compound; space group; method; remark; top zone-centre optical mode [cm^-1]
Sb2AlP3; I-4m2; PET-OMAD-S (machine-learned potential); without LO-TO splitting; 416